{"compound": "CoFe", "space_group": "Pm3̄m", "system": "at the lattice parameters of BeCo", "method": "MACE-MPA-0 (machine-learned potential)", "longitudinal speed of sound in a polycrystal [km/s]": 7.617, "transverse speed of sound in a polycrystal [km/s]": 4.037, "elastic Debye temperature [K]": 654.2}
{"compound": "zinc-blende SiGe", "space_group": "F-43m", "method": "DFT-PBEsol", "longitudinal speed of sound in a polycrystal [km/s]": 6.341, "transverse speed of sound in a polycrystal [km/s]": 3.801, "elastic Debye temperature [K]": 450.6}
{"compound": "GaSb", "space_group": "F4̄3m", "system": "at the lattice parameters of InSb", "method": "DFT (LDA)", "longitudinal speed of sound in a polycrystal [km/s]": 3.341, "transverse speed of sound in a polycrystal [km/s]": 2.290, "elastic Debye temperature [K]": 229.2, "measured": "unstrained GaSb (zincblende, F-43m): Debye temperature 269 K (calorimetric, low-temperature limit)"}
{"compound": "full-Heusler Fe₂TaAl", "method": "SevenNet-l3i5 (machine-learned potential)", "longitudinal speed of sound in a polycrystal [km/s]": 5.885, "transverse speed of sound in a polycrystal [km/s]": 2.669, "elastic Debye temperature [K]": 382.3}